Compound & Space group & Case & experimental value & Method & Remark & Result \\
\hline
MgPbSe2 & P-3m1 & - & - & GGA-PBEsol & - & bulk modulus B 58 GPa \\
hexagonal C2InNb4O & P-6m2 & - & - & HSE & - & calculated bandgap energy 0.00 eV \\
rhombohedral H6MnNa3 & R-3 & -2.4% biaxial strain in the (11-20) plane & - & r²SCAN & - & max. atomic spin moment m_s 1.668 μB; energy difference ΔE with respect to the unstrained lattice 3.047 meV/atom; half-trace of the in-plane stress tensor (compression negative) -1.840 GPa \\
Tl2HgSiSe4 & I-42m & - & a = 8.003, c = 6.688 Å (tetragonal), density = 7.39 g/cm³ (tetragonal, X-ray density) & HSE & - & cell length a 8.134 Å; c-axis lattice parameter 6.786 Å; ρ 7.051 g/cm³; average nearest-neighbor distance 2.614 Å; shortest Tl–X distance (X in the first shell) 3.365 Å; maximum first-shell Tl–neighbour separation r_max 4.067 Å \\
hexagonal GeNbTi & P-62m & - & - & r²SCAN & doubtful & phonon contribution to the basal-plane electrical resistivity at room temperature 107.6 μΩ-cm; phonon-induced electrical resistivity in the c direction at room temperature 184.9 μΩ-cm; e-ph coupling constant 0.486; electron mean free path at room temperature 2.437 nm \\
orthorhombic C4MoTa2W & Pmm2 & - & - & MACE-MPA-0 (machine-learned potential) & without LO-TO splitting & maximum zone-center phonon frequency (no LO-TO splitting) 589 cm-1 \\
BiTeF & P63mc & +1% biaxial strain in the (0001) plane & - & PET-MAD-S 1.6 (machine-learned potential) & - & energy difference ΔE with respect to the unstrained lattice 1.506 meV/atom; half-trace of the in-plane stress tensor (compression negative) 0.851 GPa \\
monoclinic Br4Hf3N4Ti & Pm & - & - & rVV10 & - & mean atomic volume 18.3 Å^3/atom \\
hexagonal PtSbSr & P-6m2 & - & - & DFT-LDA & - & calculated bandgap energy 0.00 eV \\
Mg6HfO8 & Fm-3m & - & - & r2SCAN+D3(BJ) & without LO-TO splitting & maximum zone-center phonon frequency (no LO-TO splitting) 703 cm-1 \\
tetragonal MgTe2Zn & P-4m2 & -0.75% biaxial strain in the (001) plane & - & DFT-LDA & - & energy difference ΔE with respect to the unstrained lattice 0.579 meV/atom; half-trace of the in-plane stress tensor (compression negative) -0.417 GPa \\
monoclinic BrClH2Na4O2 & Pm & -2% uniaxial strain along [010] & - & TASK & - & calculated minimum vertical band gap 6.661 eV \\
NiAs-type scandium monotelluride & - & +1.5% uniaxial strain along [11-20] & - & TM & - & mean density of states in a window of roughly ±0.2 eV centred on E_F 0.777 states/eV per atom; σ (uniaxial, tension positive) 0.958 GPa \\
rhombohedral CaINaTe & R3m & - & - & HSE & - & calculated bandgap energy 3.42 eV \\
orthorhombic CdSe2Zn & Pmc21 & - & - & PET-OMAD-S (machine-learned potential) & without LO-TO splitting & maximum zone-center phonon frequency (no LO-TO splitting) 215 cm-1 \\
orthorhombic Ca2PtZn & Amm2 & - & - & r2SCAN+SOC & - & mean atomic volume 24.3 Å^3/atom \\